Calculated properties

Q: What does GGA-PBE give for 6H-SiC [P63mc] (started as P63mc)?
A: The ΔE relative to Pmma is -775.3 meV atom⁻¹.

Task: estimate the PET-OMAD-S (machine-learned potential) result for zinc-blende SiGe [F-43m].
Answer: ΔE relative to Pmma 1.41 meV atom⁻¹

Task: estimate the GGA-PBE result for hexagonal Bi [P6_3/mmc] (remark: doubtful: it includes the strain energy of another functional's geometry).
Answer: ΔE relative to Pmma 91.19 meV atom⁻¹

Q: What does PW91 give for orthorhombic LaHfNO2 [I2_12_12_1] (remark: doubtful: it includes the strain energy of another functional's geometry)?
A: The ΔE relative to Pmma is -111.5 meV atom⁻¹.

Q: What does r²SCAN give for cubic SiSn [Fm-3m] (remark: doubtful: it includes the strain energy of another functional's geometry)?
A: The ΔE relative to Pmma is -96.13 meV atom⁻¹.